Computed values

When (cyclopentadienyl)tris(dimethylamido)hafnium adsorbed on β-Si3N4(0001) with a mixed termination of Si-H at 6.0 nm⁻² and NH at 6.0 nm⁻² (simulation cell cross-section 1.50 nm²) is calculated with transition-state theory on r2SCAN+rVV10 (remark: not checked against measurements), the Arrhenius activation energy of molecular desorption (250 °C) is 0.67 eV, the log10 of the prefactor of molecular desorption in s⁻¹ (250 °C) is 18.7, the log10 of the rate constant of molecular desorption in s⁻¹ (150 °C) is 10.7 and the log10 of the rate constant of molecular desorption in s⁻¹ (250 °C) is 12.2. When bis(acetylacetonato)dicarbonylruthenium adsorbed on a full inhibitor layer of acetic acid (bound by AcOH + OH* → C2H3O2* + H2O; 0.7 per nm²) on methylated amorphous SiO2 as a model for SiOCH, with 2.8 Si–CH3 nm⁻² and 1.4 OH nm⁻² (simulation cell cross-section 1.45 nm²) is calculated with transition-state theory on rev-vdW-DF2//r2SCAN+rVV10 (remark: not checked against measurements; crowded by its periodic images; one patch of a glass that a learned potential made; the slab may have a lower form; with estimated vibrations), the Arrhenius activation energy of molecular desorption (250 °C) is 0.77 eV, the log10 of the rate constant of molecular desorption in s⁻¹ (150 °C) is 9.5, the log10 of the rate constant of molecular desorption in s⁻¹ (250 °C) is 11.3 and the log10 of the rate constant of molecular desorption in s⁻¹ (350 °C) is 12.5.